DFT results

## Ti3Nb3Bi2 [R32]
r²SCAN results
shortest Ti–Nb distance: 2.66 Å
shortest Ti–Bi distance: 2.95 Å

## Co7Ru [Fm-3m]
r²SCAN results
ruthenium electric field gradient (Vzz): 0.00 ×10²¹ V/m²

## BaZn2In2 [P4/nmm]
r²SCAN results
ε2 at 0.5 eV excluding the intraband (Drude) term: 32
ε2 at 0.75 eV excluding the intraband (Drude) term: 23
ε2 at 1 eV excluding the intraband (Drude) term: 21
ε2 at 1.25 eV excluding the intraband (Drude) term: 22
ε2 at 1.5 eV excluding the intraband (Drude) term: 20
ε2 at 2 eV excluding the intraband (Drude) term: 17

## CsFeZrSe3 [P21/m]
r2SCAN+rVV10 results
cesium electric field gradient (Vzz): -8.97 ×10²¹ V/m²
EFG asymmetry parameter η at the Cs site: 0.50
magnitude of e²qQ/h at the Cs site: 0.744 MHz
highest zero-field quadrupole resonance frequency of the Cs nuclei: 0.155 MHz
iron electric field gradient (Vzz): -8.36 ×10²¹ V/m²
EFG asymmetry parameter η at the Fe site: 0.33

## Hf3S4 [Cmmm]
r²SCAN results
shortest Hf–S distance: 2.52 Å

## SrNpTiO6 [P-31c]
r²SCAN results
me*: 15.00 mₑ

## Tl2Ra3O5Cl2 [I4/mmm]
r²SCAN results
L*: 45
a* coordinate in CIELAB color space: -4
CIELAB b* (+ yellow, − blue): -1
CIELAB chroma: 4

## CaCu7O12 [Im-3]
r²SCAN results
net magnetization: 0.00 Bohr magnetons per atom

## La3Y2NpN6 [C2/m]
r²SCAN results
resistivity × MFP, worst axis: 38.7 ×10⁻¹⁶ Ω m²

## Rb3K2IO6 [C2/m]
r²SCAN results
me*: 0.49 mₑ

## CsNaMgO2 [C2/c]
r²SCAN results
effective hole mass parallel to b: 3.0 mₑ
hole eff. mass (6° from a): 3.5 mₑ
mh at 6° to the (001) plane normal: 25 mₑ

## CuSiF6 [P-1]
r²SCAN results
45 component of the elastic stiffness tensor in Voigt notation: -2.6 GPa
46 component of the elastic stiffness tensor in Voigt notation: 10.7 GPa
56 component of the elastic stiffness tensor in Voigt notation: 15.0 GPa